First-principles data

Crystal & Space group & Method & Remark & Energy of mixing from SrCa5Se6 and SrCd5Se6 in the C2/m structure [meV/atom] \\
\hline
SrCaCd4Se6 & C2 & hybrid DFT (HSE06) & doubtful: it includes the strain energy of another functional's geometry & 12.79 \\